We ran HSE06 on a palladium interstitial defect in aluminum nitride (AlN) and found that its nearest-neighbor Pd-N distance (charge state +3) is 2.13 angstrom, its nearest-neighbor Pd-N distance (charge state +2) is 2.08 angstrom, its nearest-neighbor Pd-N distance (charge state +1) is 2.09 angstrom, its nearest-neighbor Pd-N distance (charge state 0) is 2.04 angstrom and its nearest-neighbor Pd-N distance (charge state -2) is 2.01 angstrom.
We ran HSE06 on palladium replacing gallium in gallium nitride (GaN) and found that its nearest-neighbor Pd-N distance (charge state +2) is 1.96 angstrom, its displacement of Pd from the lattice site in charge state +2 is 0.06 angstrom, its nearest-neighbor Pd-N distance (charge state +1) is 1.96 angstrom, its displacement of Pd from the lattice site in charge state +1 is 0.02 angstrom, its nearest-neighbor Pd-N distance (charge state 0) is 2.08 angstrom and its displacement of Pd from the lattice site in charge state 0 is 0.01 angstrom.
We ran r2SCAN on palladium replacing silicon in β-silicon nitride and found that its nearest-neighbor Pd-N distance (charge state -4) is 2.04 angstrom and its displacement of Pd from the lattice site in charge state -4 is 0.75 angstrom.